DFT results

With r2SCAN-D4/SMD//B3LYP-D4, we obtain for Ge–Ge oxidation by H2O2(aq) in the GeH2F-GeH3 cluster model of Ge (microsolvated by 3 additional H2O, c(etchant) = 1 mol/L, oxidation in multiple steps) (remark: this method missed its lab check) a ΔG(separated reactants → reactant complex) at 25 °C of 24.4 kJ mol⁻¹, a ΔG(separated reactants → intermediate adduct) at 25 °C of 53.0 kJ mol⁻¹, a Gibbs energy of the second transition state relative to the separated reactants (2 Ge-O bonds form, Ge-Ge breaks and O-O breaks, 25 °C) of 81.8 kJ/mol and a relative free energy of the product complex (PC) at 25 °C, with the sum of the isolated reactants set to zero of -345.3 kJ mol⁻¹. With PBEsol on r2SCAN geometries, we obtain for one impact of a neutral 25 eV Ar atom on bare monoclinic HfO2(-111) (incident along the normal, aimed at a point 0.1 Å from the highest atom, which is O, on a line that passes 0.10 Å from O at the top and 1.82 Å from Hf 0.9 Å below the top, slab at 0 K, at the moment of the greatest force on the projectile) (remark: not checked against measurements; one trajectory, not a mean) a system potential energy measured from that of the unperturbed target and the free projectile of 9.41 eV. With rev-vdW-DF2, we obtain for the transition state for diffusion of N into the Al-terminated θ-CuAl2(001) surface (the most weakly bound atom of an adsorbed layer of 5.5 N atoms/nm² (4 per cell), with the others left on the surface, between its most stable site up to 2.15 Å deep and that 2.15 to 4.3 Å deep) a lower frequency of the two N modes orthogonal to the reaction coordinate in a rigid host of 492 1/cm and a higher of the two N vibrational frequencies perpendicular to the path (host atoms fixed) of 700 1/cm. Calculations on aqueous-phase scission of the gallium–arsenic bond in Ga(OH)2(H2O)-AsH2 (a molecular model for GaAs) by the OH⁻ ion (2 additional explicit water molecules, 1 M etchant, hydrolysis) with ωB97M-V/C-PCM//B3LYP-D4 (remark: this method missed its lab check; the metal has fewer neighbors than in many solids, so may react far more easily than its film; the metal may hold too few waters; ωB97M-V's barriers on metals are below measured ones) yield a ΔG‡(25 °C, largest rise from reactants or any earlier minimum) of 87.7 kJ mol⁻¹ and a log10 of the pseudo-first-order Eyring rate constant per bond in s⁻¹ at 25 °C and 1 mol/L etchant of -2.6. With r2SCAN on HSE06 geometries, we obtain for the point defect Re_Ga in IGZO (InGaZnO4) (P2/m) (spin-1/2 centre with charge +3 and pseudo-Cs symmetry, Ga/Zn row-ordered structure) a spin population summed over all Ga atoms of 0.01 electrons, a spin population summed over all In atoms of 0.01 electrons, a spin population summed over all O atoms of 0.31 electrons, a spin population summed over all Re atoms of 0.66 electrons and a spin population summed over all Zn atoms of 0.00 electrons. Calculations on an O atom (bonded to 1 In, 1 Ga and 2 Zn at 1.98 to 2.21 Å) in amorphous phase of In-Ga-Zn-O with 1:1:2 cation stoichiometry (quenched sample no. 2, free of defects) with r2SCAN with semicore states (remark: such values missed their lab check; a learned potential made the glass) yield a ¹⁷O quadrupolar coupling constant C_Q of 1.70 MHz. With r2SCAN+rVV10, we obtain for wurtzite-structure GaN with 16.7% of its cation sites occupied by Sc ((0001) film, biaxial strain ε = 0%, one quasi-random cation arrangement in a Ga40Sc8N48 cell) (remark: not checked against measurements) a clamped static relative permittivity perpendicular to the c axis of 10.12 and an ε_∥(0) for E ∥ c at fixed strain of 11.70. With r2SCAN meta-GGA, we obtain for a Zn atom (bonded to 4 O; 3.78 Å from the defect) at an O vacancy holding one H (charge +1; as H on metal; the missing O was bonded to 1 Ga and 3 Zn; nearest metals Ga at 1.7 Å, Zn at 1.9 Å, Zn at 2.5 Å, Zn at 2.6 Å and Zn at 3.2 Å) in amorphous phase of In-Ga-Zn-O with 1:1:4 cation stoichiometry (remark: not checked against measurements; a learned potential made the glass; includes a lasting rearrangement of the glass; without the cell's charged background, about 0.2 eV higher per unit of positive charge; with the core hole its sign may differ) an initial-state Zn 1s core-level binding energy shift relative to the Zn average in the defect-free film of -0.01 eV and an initial-state contribution to the Zn 1s binding energy shift, referenced to the same atom with no defect present of -0.16 eV. Calculations on an O atom (bonded to H and C, and to Ru of the surface) of intact adsorbed EtCOOH on bare (110) face of RuAl (areal coverage of 1.00 per square nanometer) with r2SCAN ΔSCF on r2SCAN+rVV10 geometries (remark: its lab check passed, but had no case like this) yield an O 1s core-electron binding energy (CEBE) from E_F on a scale anchored to one measured line of 533.19 eV. Calculations on the reaction ZrCl(NH2)2(g) → ZrCl(NH2)(g) + NH2(g) with CCSD(T)//ωB97X-D3(BJ) (remark: not checked against measurements; a ground state's spin is unsure) yield a bond dissociation energy at 0 K of 4.63 eV. Calculations on substitutional Sc on the In site at the (111) intrinsic stacking fault in indium(III) arsenide (InAs) (F-43m) (in the q = 0 charge state) with HSE06 on r2SCAN geometries (VASP) (remark: not checked against measurements) yield a ΔE_seg (site adjacent to the fault plane, nearest position, negative = segregation favored) of -0.064 eV. Calculations on monolayer PtS2 sliding on monolayer HfS2 from the antiparallel AbC AcB to the antiparallel AbC BaC configuration (stacking notation starts at the bottom, capitals mark anions, common in-plane lattice imposed on the layers) with HSE06-D3(BJ) on r2SCAN+rVV10 geometries (remark: not checked against measurements) yield a change in the electrostatic potential offset (upper vacuum plateau minus lower) of -101.5 mV and a switchable out-of-plane polarization P_2D (half the absolute change in dipole per area) of 0.449 pC/m. With transition-state theory on r2SCAN+rVV10, we obtain for the reaction Si2H5* + H* → SiH2* + SiH4(g) (elimination from an adsorbed fragment; the group's SiH3 leaves with the other site's H) at two neighbouring atoms of a step's edge (Si-Si2H5 and Si-H) on otherwise H-covered Si(001)-(2×1) with SB steps (nonrebonded) (4.73 nm² surface cell) (remark: not checked against measurements) a log10(k/s⁻¹) at 400 °C of -6.7, a log10(k/s⁻¹) at 600 °C of -2.1, a log10(k/s⁻¹) at 800 °C of 0.8 and a log10(k/s⁻¹) at 1000 °C of 2.8. Calculations on gaseous Si(NEt2) (name: (diethylamido)silicon) with ωB97M-V//ωB97X-D3(BJ) (remark: a ground state's spin is unsure; more diffuse functions might bind the anion more) yield a Si 3p weight in the excess-electron MO of the relaxed anion of 81 %, a N 2p weight in the excess-electron MO of the relaxed anion of 11 %, a share of the attached electron's orbital in the relaxed anion not accounted for by the isolated atoms' occupied shells of 6 % and a √⟨r²⟩ of the excess-electron orbital at the anion's equilibrium structure of 2.5 Å. Calculations on the reaction TiCl4* + AlH3* → AlH3Cl* + TiCl3* on Al-terminated γ-TiAl(110) with harmonic transition-state theory on r2SCAN+rVV10//rev-vdW-DF2 (remark: the same calculation in rev-vdW-DF2 missed its lab check on barriers; a bond is so stretched that an adsorbate may be little more than its pieces; the energy of spin polarization is rev-vdW-DF2's; the slab's lower magnetic state isn't used) yield a log10 k_b (s⁻¹ per site, unit coverages) at 300 °C of 6.9. With PBE0-D3(BJ)//ωB97X-D3(BJ), we obtain for the gas-phase dissociative ionization e⁻ + Ta(tBu)Cl4 → Ta(tBu)Cl3⁺ (rearranged) + Cl + 2 e⁻ (remark: not checked against measurements) a 0 K thermochemical limit for the reaction of 10.09 eV. Calculations on the gas-phase dissociative ionization e⁻ + HfCl4(PH3) → HfCl3(PH3) + Cl⁺ + 2 e⁻ with B2GP-PLYP-D3(BJ)//ωB97X-D3(BJ) (remark: not checked against measurements) yield a 0 K thermochemical limit for the reaction of 18.04 eV. Calculations on off-center N on Al's site in Ni2Al3 (P-3m1) (the 1a Al site) with LAK + defect scattering theory (remark: not checked against measurements) yield a Tr(Δρ_0)/(3c) (c → 0) of 41.7 μΩ cm per at.%. Calculations on a C atom (in C5H13O2Si; bonded to 2 H and 2 C) of the adsorbed product of the step O-H* + Si(nPr)(OMe)3 → O-Si(nPr)(OMe)2* + MeOH on amorphous SiO2 surface at a coverage of 4.1 OH per nm² (areal coverage of 0.69 per square nanometer) with PBEsol ΔSCF on r2SCAN+rVV10 geometries (remark: its lab check passed, but had no case like this; one small patch, and a learned potential made the glass; the surface is metastable, as it has a lower form; the product may have lower forms) yield a BE(C 1s) relative to E_vac of the surface prior to adsorption (single-line experimental calibration) of 290.86 eV. With rev-vdW-DF2//r2SCAN+rVV10, we obtain for the reaction Cl* + H* → HCl(g) (recombinative desorption) at two top atoms that surface each other across a trough (Si-Cl and Ge-H) on otherwise H-passivated Si(110) surface (1.25 nm² surface cell) (remark: not checked against measurements) an energy change of reaction, final state = separated products of 2.75 eV, a ΔE_rxn (adsorbed products, before desorption) of 2.53 eV and an energy needed to release the adsorbed product into the gas phase of 0.22 eV. With RPBE, we obtain for Mo vacancy in Mo (Im-3m) (remark: the same calculation in r2SCAN missed its lab check on diffusion in compounds, but not in pure metals) an activation energy for migration of 1.18 eV and an activation energy for diffusion, including defect formation and migration of 3.98 eV. Calculations on gaseous SiH3O (name: siloxy radical) with r2SCAN-D4//ωB97X-D3(BJ) (remark: this method's mean absolute error is over its lab check's limit) yield an adiabatic EA of 3.08 eV. Calculations on an intrinsic stacking fault parallel to (111) in randomly alloyed cubic (zinc-blende) In0.5Al0.5P (before any segregation) with HSE06 on r2SCAN geometries (remark: the same calculation in r2SCAN missed its lab check) yield a SFE of 15.4 mJ/m². With RPBE + defect scattering theory, we obtain for the point defect Mo_Co in cobalt monosilicide (CoSi) (P213) (remark: not checked against measurements; only the initial slope, as a whole at.% may add far less) a residual resistivity increase per at.% of defects, dilute limit of 662 μΩ cm per at.%. With rev-vdW-DF2, we obtain for the Ni/Si-terminated NiSi(010) surface with an adsorbed CH3O layer (lattice constants b < a < c) (surface cell area 1.16 nm²) (remark: not checked against measurements) an adsorbate formation energy, averaged over all adsorbates at 0.9/nm², with respect to CH4(g), H2O(g) and H2(g) of -0.18 eV, an adsorbate formation energy, averaged over all adsorbates at 1.7/nm², with respect to CH4(g), H2O(g) and H2(g) of -0.18 eV, an adsorbate formation energy, averaged over all adsorbates at 3.5/nm², with respect to CH4(g), H2O(g) and H2(g) of -0.18 eV, an adsorbate formation energy, averaged over all adsorbates at 5.2/nm², with respect to CH4(g), H2O(g) and H2(g) of -0.18 eV and an adsorbate formation energy, averaged over all adsorbates at 6.9/nm², with respect to CH4(g), H2O(g) and H2(g) of -0.13 eV. With rev-vdW-DF2 on r2SCAN+rVV10 geometries, we obtain for 1T-HfSe2 monolayer, free-standing, with one top-side Se point vacancy and one Ru atom (remark: not checked against measurements; may not be converged; a trap on the path costs more to leave; assumes that the spin changes freely) an E_b(top→bottom) through the sheet, referenced to the landing site of 0.54 eV and a through-layer migration barrier for an atom landing on the lower face, relative to its landing site of 1.18 eV. With HSE06 + Boltzmann transport with a constant mean free path, we obtain for Rh2CaB2 (Fddd) (r2SCAN-relaxed structure, a < b < c) (remark: the same calculation in r2SCAN missed its lab check) an apparent carrier density 1/(e·abs(⟨R_H⟩)) at 295 K of 0.973 ×10²² cm⁻³ and a μ_H(295 K) per nm of mean free path of 1.33 cm²/Vs. Calculations on the gas-phase ion-pair formation e⁻ + AlMe3(PH3) → AlMe2(PH3)⁺ + CH3⁻ + e⁻ with ωB97M-V//ωB97X-D3(BJ) (remark: not checked against measurements) yield a 0 K thermochemical limit for the reaction of 8.71 eV. Calculations on the O_As–V_Ga complex in zinc blende gallium(III) arsenide (charge -2, atom: Ga with 1 O at 2.00 Å and 3 As at 2.47 to 2.51 Å, 2.0 Å from the defect) with PBEsol ΔSCF on r2SCAN geometries (remark: such values missed their lab check, which had only other elements; one k-point can split like atoms by about 0.3 eV) yield an E_B(Ga 2p) − E_B(Ga 2p, perfect crystal) of -0.01 eV. With r2SCAN meta-GGA, we obtain for an O3≡Si• dangling bond near the SiO2/Si0.75Ge0.25(110) interface, with the Si0.75Ge0.25 pseudomorphically strained to Si (4.3 Å into the amorphous SiO2 from interface 2, total charge 0, reaction: Si• + H2 → Si-H + H) (remark: one path at one site in one model; the reactants have a lower arrangement; the same calculation in HSE06 missed its lab check) an activation barrier in the forward direction of 0.22 eV. With r2SCAN + Boltzmann transport with a constant relaxation time, we obtain for hcp thallium metal (after r2SCAN structural relaxation) (remark: this method missed its lab check on Hall coefficients for a constant mean free path) an ordinary low-field Hall coefficient R_H for B ∥ a at 295 K (negative for electrons) of -1.37 ×10⁻¹⁰ m³/C, an ordinary Hall coefficient R_0 in the low-field limit (T = 295 K, H ∥ c, negative for electrons) of -0.886 ×10⁻¹⁰ m³/C and an ordinary R_H at 295 K (low-field limit, directional average, negative if electron-like) of -1.21 ×10⁻¹⁰ m³/C. Calculations on a Ga atom (bonded to 4 O; 3.48 Å from the defect) at an O vacancy holding one H (charge -1; as H on metal; the missing O was bonded to 1 In and 2 Ga; nearest metals Ga at 1.9 Å, In at 2.0 Å, Ga at 2.4 Å, Ga at 3.4 Å and Ga at 3.6 Å) in amorphous oxide of In and Ga in the atomic ratio 1:5 with r2SCAN meta-GGA (remark: not checked against measurements; a learned potential made the glass; metals trap two of the electrons, and in HSE06 such forms are almost never as stable as charge +1; without the cell's charged background, about 0.2 eV higher per unit of positive charge; with the core hole its sign may differ) yield an initial-state Ga 1s core-level binding energy shift relative to the Ga average in the defect-free film of 0.14 eV and an initial-state contribution to the Ga 1s binding energy shift, referenced to the same atom with no defect present of 0.05 eV.